monoclinic hafnium(IV) oxide [P2_1/c, no. 14], Ta(Hf)–H(i) pair, charge -1, spin 1/2, about C1 symmetry, nucleus: Hf with 7 O at 2.01 to 2.28 Å, 3.9 Å from the atom with the most spin by DD-PBE0 on HSE06 geometries → spin-up minus spin-down electron count in the atom's Voronoi cell 0.007 electrons